Pb4Cd2SeS3Te2 (Cm) | MACE-MPA-0 (machine-learned potential) | incompressibility: 44 GPa
cubic Ba2AlTaO6 (barium aluminum tantalate) (Fm-3m) | PBEsol | incompressibility: 176 GPa
trigonal RuNb2 (P-3m1) | PET-OMAD-S (machine-learned potential) | incompressibility: 212 GPa
Y2Ni2Te (P-6m2) | HSE06 | incompressibility: 79 GPa
CaSr2As2 (P-3m1) | PBEsol | incompressibility: 40 GPa
ScBiS3 (R3c) | PET-OMAD-S (machine-learned potential) | incompressibility: 64 GPa
V5Ge (Cmmm) | PBEsol | incompressibility: 198 GPa
BaLa (P-6m2) | PET-OMat-S (machine-learned potential) | incompressibility: 15 GPa
orthorhombic NiRuMo2 (Cmmm) | PBEsol | incompressibility: 283 GPa
orthorhombic Hf3SiO8 (Immm) | PET-OMAD-S (machine-learned potential) | incompressibility: 222 GPa
cubic TiK2TeO6 (Fm-3m) | MACE-MPA-0 (machine-learned potential) | incompressibility: 145 GPa
orthorhombic In2Ga3AsBi4 (Imm2) | PET-OMat-S (machine-learned potential) | incompressibility: 35 GPa
PbSn2ZnSe4 (Cm) | PBEsol | incompressibility: 32 GPa
rhombohedral Au6NbTa2 (R-3m) | PET-MAD-S 1.6 (machine-learned potential) | incompressibility: 181 GPa
LaYOs2Ge2Si4 (Amm2) | PBEsol | incompressibility: 128 GPa
orthorhombic NiBa2Si3 (Pmm2) | SevenNet-l3i5 (machine-learned potential) | incompressibility: 54 GPa
trigonal Ru2TiCN2 (P-3m1) | PET-OMAD-S (machine-learned potential) | incompressibility: 272 GPa
orthorhombic AgPt3Mo4 (Cmm2) | PBEsol | incompressibility: 278 GPa
orthorhombic HfSi2C3 (Imm2) | SevenNet-0 (machine-learned potential) | incompressibility: 200 GPa
tetragonal Ti2Ta3 (I4/mmm) | PET-OMat-S (machine-learned potential) (remark: doubtful: it relaxed to a cell whose proportions differ from the given one's by over 8%) | incompressibility: 140 GPa
HgZnSeS (Cc) | Stillinger-Weber (force field) | incompressibility: 70 GPa
trigonal SnZrHfBa3O9 (P3m1) | PBEsol | incompressibility: 162 GPa
tetragonal Be2SrP2 (I4/mmm) | PBEsol | incompressibility: 75 GPa
trigonal PtTiTe4 (P-3m1) | rVV10 | incompressibility: 43 GPa